{"formula": "SiC", "sg": "P-4m2", "xc": "SCAN+rVV10", "near-Fermi-level density of states (DOS, window half-width ≈ 0.2 eV) [states/eV per atom]": 0.225}
{"formula": "MgCuSTe", "sg": "P4/mmm", "case": "at 4.5 GPa", "xc": "MS-B86bl", "near-Fermi-level density of states (DOS, window half-width ≈ 0.2 eV) [states/eV per atom]": 0.387, "Fermi velocity averaged over the Fermi surface [10⁵ m/s]": 5.507}
{"formula": "Cs₂PbZn₂S₄", "sg": "C2/m, No. 12", "xc": "PET-OMat-S (machine-learned potential)", "lowest zone-centre optic mode frequency (negative when imaginary) [cm⁻¹]": 38.75}
{"formula": "platinum diselenide (PtSe₂)", "sg": "P6₃/mmc, No. 194", "xc": "r2SCAN+rVV10", "near-Fermi-level density of states (DOS, window half-width ≈ 0.2 eV) [states/eV per atom]": 0.541, "energy relative to the P21/c phase [meV/atom]": 334.1}
{"formula": "Ta₃Au₃Zn₃Al₂Ga", "sg": "P1̄, No. 2", "xc": "HSE06", "volume [Å^3/atom]": 16.0}
{"formula": "ordered Ge₁.₅Si₁.₅C₂", "sg": "R3m, No. 160", "xc": "r2SCAN", "near-Fermi-level density of states (DOS, window half-width ≈ 0.2 eV) [states/eV per atom]": 0.216}
{"formula": "In₂Al₂P₃Sb", "sg": "R3m, No. 160", "xc": "r2SCAN", "a-axis length [Å]": 4.115, "lattice constant c [Å]": 40.94, "mass per unit volume [g cm⁻³]": 4.135, "⟨d_NN⟩ [Å]": 2.482}
{"formula": "NbNi5", "sg": "C2/m", "xc": "PBEsol", "K_0 [GPa]": 232}
{"formula": "MnPt7Si2", "sg": "I4/mmm", "case": "-1% uniaxial strain along [001]", "xc": "PBEsol+DMFT", "long-time d-shell moment in the paramagnet (maximum over sites) [μ_B]": 4.044, "largest instantaneous d-shell magnetic moment [μ_B]": 4.137}
{"formula": "Mn₂B₂Sn", "sg": "Cmmm, No. 65", "xc": "mBEEF", "magnetization M [Bohr magnetons per atom]": 0.84}
{"formula": "bismuth sodium titanate (NaBiTi₂O₆)", "sg": "R3, No. 146", "case": "(0001) biaxial strain, ε = -2.4%", "xc": "r2SCAN", "strain perpendicular to the (0001) plane [%]": 1.726}
{"formula": "Sn₃Si₃C₄Ge₂", "sg": "P3m1, No. 156", "case": "P = 4 GPa", "xc": "rVV10", "volume [Å^3/atom]": 16.8}
{"formula": "Hg₂Tl₄SeO", "sg": "P2/m, No. 10", "xc": "PBEsol", "volume [Å^3/atom]": 27.2}
{"formula": "Co₇Ni₃", "sg": "C2/m, No. 12", "xc": "HSE06", "theoretical bandgap [eV]": 0.00}
{"formula": "Na₃CrH₆", "sg": "C2/m, No. 12", "case": "(001) biaxial strain, ε = -1.5%", "xc": "TM", "remark": "doubtful", "effective mass of electrons [m_0]": 3.83}
{"formula": "Cs2LiRhF6", "sg": "P-3m1", "case": "+2% uniaxial strain along [11-20]", "xc": "DD-r2SCANH", "theoretical direct band gap [eV]": 7.849}